Calculated properties

binary-encounter-Bethe (BEB) theory on G0W0 levels//ωB97X-D3(BJ) run on gaseous MgCp(NCO), name: (cyclopentadienyl)(isocyanato)magnesium (remark: not checked against measurements) finished: total electron ionization cross section at 10 eV = 0.165 Å², total electron ionization cross section at 12 eV = 1.11 Å², total electron ionization cross section at 15 eV = 2.80 Å², total electron ionization cross section at 20 eV = 6.70 Å², total electron ionization cross section at 30 eV = 12.5 Å², total electron ionization cross section at 50 eV = 17.4 Å²
binary-encounter-Bethe (BEB) theory on G0W0 levels//ωB97X-D3(BJ) run on gaseous Ti(GeH3)(NMe2)3, name: tris(dimethylamido)(germyl)titanium (remark: not checked against measurements) finished: total electron ionization cross section at 10 eV = 1.12 Å², total electron ionization cross section at 12 eV = 3.05 Å², total electron ionization cross section at 15 eV = 6.96 Å², total electron ionization cross section at 20 eV = 15.0 Å², total electron ionization cross section at 30 eV = 26.0 Å², total electron ionization cross section at 50 eV = 34.3 Å²
binary-encounter-Bethe (BEB) theory on G0W0 levels//ωB97X-D3(BJ) run on gaseous Sc(tBu)Cl2, name: (tert-butyl)dichloroscandium (remark: not checked against measurements) finished: total electron ionization cross section at 10 eV = 0.229 Å², total electron ionization cross section at 12 eV = 0.782 Å², total electron ionization cross section at 15 eV = 3.60 Å², total electron ionization cross section at 20 eV = 8.87 Å², total electron ionization cross section at 30 eV = 16.0 Å², total electron ionization cross section at 50 eV = 21.5 Å²
binary-encounter-Bethe (BEB) theory on G0W0 levels//ωB97X-D3(BJ) run on gaseous Ti(iPr)Cl3, name: trichloro(isopropyl)titanium (remark: not checked against measurements) finished: total electron ionization cross section at 10 eV = 0.00760 Å², total electron ionization cross section at 12 eV = 0.272 Å², total electron ionization cross section at 15 eV = 2.89 Å², total electron ionization cross section at 20 eV = 8.31 Å², total electron ionization cross section at 30 eV = 15.6 Å², total electron ionization cross section at 50 eV = 21.4 Å²